crystal, symmetry, case, theory, remark, result
gas-phase ion-pair formation e⁻ + SiPhCl3 → SiCl3⁻ + Ph⁺ + e⁻, -, -, ωB97M-V//ωB97X-D3(BJ), not checked against measurements, 0 K thermochemical limit for the reaction 9.50 eV
monoclinic zirconia, -, "substitutional Cr on the Zr site (CrZr), spin magnetic moments of 3 and 4 μB in charge states -1 and -2, respectively", HSE06 hybrid DFT, such energies were too low in their lab check, Franck-Condon photoionization energy for electron release from charge -2 3.03 eV
a-InGaZnO (In:Ga:Zn = 3:1:2), -, "In atom (bonded to 5 O; 3.91 Å from the defect) at an O vacancy holding one H (charge +1; as H on metal; the missing O was bonded to 4 In; nearest metals In at 2.1 Å, In at 2.3 Å, In at 2.3 Å, In at 2.5 Å and Ga at 3.5 Å)", HSE06 on r2SCAN geometries, "such values missed their lab check, which had only other elements; a learned potential made the glass", nuclear quadrupole interaction constant C_Q(¹¹⁵In) -188 MHz
tantalum nitride (TaN), No. 187, Heᵢ diffusion, PBEsol on rescaled r2SCAN geometries, not checked against measurements, activation barrier for 3D migration neglecting zero-point vibrational energy 2.55 eV; ZPE-corrected 3D migration barrier (ZPE from r2SCAN) 2.52 eV
"SiH2(NEt2)2 adsorbed on TiN(111), with a full layer of O in the places of the next N", -, "intact molecule, surface coverage 0.68 nm^-2", r2SCAN+rVV10, "an idealized termination; at best metastable, as a reacted form is lower in r2SCAN+rVV10; a bond of the surface opens", "surface distortion energy 1.49 eV; deformation energy of the adsorbate 0.53 eV; adsorbate-surface interaction energy relative to the deformed fragments -3.37 eV; ΔEc,nl on adsorption (nonlocal dispersion term) -0.60 eV"
sapphire (alumina), -, "substitutional Nb on the Al site (NbAl), charge state -1, 3 unpaired electrons, free-carrier scattering neglected, defect concentration 1 × 10²⁰ cm⁻³, directionally averaged", r2SCAN + T-matrix and Boltzmann transport, this method missed its lab check on dopants that give free carriers; the defect's scattering is probably a little low; leaves out scattering by the defect's spin or reorientation, lattice thermal conductivity κL at 200 K 45.6 W/m·K; lattice thermal conductivity κL at 400 K 21.2 W/m·K; lattice thermal conductivity κL at 600 K 14.6 W/m·K
In_6 cluster adsorbed on the α-cristobalite SiO₂(101) surface at a coverage of 4.9 single silanols/nm², -, non-reacted adsorption configuration, HSE06+D3(BJ)//r2SCAN+rVV10, the same calculation in r2SCAN+rVV10 missed its lab check; the flat form isn't level, energy of the heaped or upright form less the flat-lying form -0.13 eV
wurtzite AlN with Sb on 33.3% of the cation sites, -, "stress-free, one quasi-random Al32Sb16N48 cell", r2SCAN+rVV10, -, effective coordination number (ECN) of Al 4.0; average bond length of Al 1.919 angstrom; effective coordination number (ECN) of Sb 3.1; average bond length of Sb 2.120 angstrom; effective coordination number (ECN) of N 3.5; average bond length of N 1.949 angstrom
"loss of one H atom from adsorbed PH₃ to the Al/Ni-terminated NiAl(110) surface, leaving PH₂* and H*", -, -, r2SCAN+rVV10//rev-vdW-DF2, the same calculation in rev-vdW-DF2 missed its lab check, "ETS − EIS, with the adsorbed reactant as initial state 0.16 eV; TS energy vs. gas-phase reactant -0.97 eV"
Li-Mg-Pd-Sn compound LiMgPdSn, No. 216, crystal structure from r2SCAN, LAK + Boltzmann transport with a constant relaxation time, the same calculation in r2SCAN missed its lab check on Hall coefficients for a constant mean free path, "ordinary RH at 295 K (low-field limit, negative if electron-like) 2.08 ×10⁻¹⁰ m³/C"
the reaction Al(C2H5)2* + TiBr4* → Al(C2H5)2Br* + TiBr3* on Al-terminated γ-TiAl(110), -, -, harmonic transition-state theory on r2SCAN+rVV10//rev-vdW-DF2, the same calculation in rev-vdW-DF2 missed its lab check on barriers; the energy of spin polarization is rev-vdW-DF2's; the program warned about an electronic state; the slab's lower magnetic state isn't used; a reactant or product has no intact minimum, "log10 of the site-normalized backward rate constant in s⁻¹ at unit coverages, 300 °C 11.9"
pre-reaction adduct for gas-phase formation of MoO(OSiH₂OSiH₂OH)Cl₃ and HCl from MoOCl₄ and HOSiH₂OSiH₂OH, -, singlet; second reactant: a molecular model of a pair of neighbouring silanols; surface modeled: silica, ωB97M-V//ωB97X-D3(BJ), not checked against measurements, "enthalpy minus the summed enthalpies of the isolated reactants, all at 298 K -69.2 kJ/mol"